Computed values

Within r2SCAN+rVV10, AuBr₄K₅ (C2/m, monoclinic) is found to have a hole mass (along b) of 1.1 m_e.
Ba₃Ga₂O₈Zr (P3̄m1, trigonal) was studied in r²SCAN, where its hole mass (in the ab plane) equals 4.1 m_e and its hole mass (along c) equals 12 m_e.
Within r2SCAN+U, Ti4O5 (I4/m) is found to have a hole mass (in the ab plane) of 18 m_e and a hole mass (along c) of 0.70 m_e.
BaCa₂Te₃ (P3̄m1, trigonal) was studied in r2SCAN+rVV10, where its hole mass (in the ab plane) equals 0.68 m_e and its hole mass (along c) equals 0.41 m_e.
Br₆CaSr₂ (P4₂/mnm, tetragonal) was studied in r2SCAN+rVV10, where its hole mass (in the ab plane) equals 1.9 m_e and its hole mass (along c) equals 2.4 m_e.
C₁₁H₉ClCuN₉ (P2₁/m, monoclinic) was studied in r2SCAN+rVV10, where its hole mass (along b) equals 4.8 m_e and its hole mass (at 25° from a) equals 43 m_e.
Br₈CsGe₂V (P3̄, trigonal) was studied in r2SCAN+U+rVV10, where its hole mass (in the ab plane) equals 2.4 m_e and its hole mass (along c) equals 37 m_e.
LiAcZr2N4 (Cmcm) was studied in r²SCAN, where its hole mass (along c) equals 0.51 m_e, its hole mass (along a) equals 1.9 m_e and its hole mass (along b) equals 6.0 m_e.
AlF₆KMg (Imma, orthorhombic) was studied in r²SCAN, where its hole mass (along b) equals 3.2 m_e, its hole mass (along c) equals 12 m_e and its hole mass (along a) equals 27 m_e.
C₁₃H₁₀ClNO (P1̄, triclinic) was studied in r2SCAN+rVV10, where its hole mass (at 33° from the normal to the bc plane) equals 5.6 m_e, its hole mass (at 12° from [10−1]) equals 7.5 m_e and its hole mass (at 2° from the normal to the ac plane) equals 30 m_e.
Ca₂CdCl₉Cs₃ (P3̄m1, trigonal) was studied in r2SCAN+rVV10, where its hole mass (in the ab plane) equals 2.4 m_e and its hole mass (along c) equals 2.4 m_e.
MgBrCl (P21/m) was studied in r2SCAN+rVV10, where its hole mass (along b) equals 0.65 m_e and its hole mass (along c) equals 2.7 m_e.
Within r²SCAN, KN₂O₆Rb (C2/c, monoclinic) is found to have a hole mass (along [101]) of 4.8 m_e, a hole mass (along b) of 5.3 m_e and a hole mass (at 13° from [10−1]) of 30 m_e.
HInLi₂O₈P₂ (P2₁, monoclinic) was studied in r²SCAN, where its hole mass (at 7° from [101]) equals 3.4 m_e, its hole mass (along b) equals 11 m_e and its hole mass (at 20° from [10−1]) equals 21 m_e.
Within r2SCAN+rVV10, Ga2AlAsTe3 (Cm) is found to have a hole mass (along b) of 0.21 m_e, a hole mass (at 6° from the normal to the ab plane) of 1.2 m_e and a hole mass (at 6° from a) of 10 m_e.
Ag₂GeHgTe₄ (I4̄, tetragonal) was studied in r2SCAN+rVV10, where its hole mass (in the ab plane) equals 0.53 m_e and its hole mass (along c) equals 0.48 m_e.
Within r²SCAN, CdH₄KLi (P6₃, hexagonal) is found to have a hole mass (in the ab plane) of 4.0 m_e and a hole mass (along c) of 1.1 m_e.
BiCrO₆Sb (P4₂nm, tetragonal) was studied in r2SCAN+U, where its hole mass (in the ab plane) equals 2.7 m_e and its hole mass (along c) equals 4.1 m_e.
Within r2SCAN+rVV10, Cs₂NpS₆Sc₂ (C2/m, monoclinic) is found to have a hole mass (along b) of 3.7 m_e and a hole mass (along a) of 7.7 m_e.
T-O₄TaY (I4₁/a, tetragonal) was studied in r²SCAN, where its hole mass (in the ab plane) equals 2.4 m_e and its hole mass (along c) equals 4.1 m_e.
CsPaOSe2 (P21/m) was studied in r2SCAN+rVV10, where its hole mass (along c) equals 2.1 m_e, its hole mass (along b) equals 2.8 m_e and its hole mass (normal to the bc plane) equals 28 m_e.
Within r2SCAN+rVV10, C₁₂H₁₄Cl₂O₄ (C2/c, monoclinic) is found to have a hole mass (at 14° from [101]) of 8.9 m_e and a hole mass (at 13° from [10−1]) of 11 m_e.
Within r2SCAN+rVV10, O (P4₂/mnm, tetragonal) is found to have a hole mass (in the ab plane) of 15 m_e.
Within r2SCAN+U+rVV10, NH4Fe3(SO4)2(OH)6 (C2) is found to have a hole mass (along b) of 4.3 m_e and a hole mass (at 21° from the normal to the ab plane) of 14 m_e.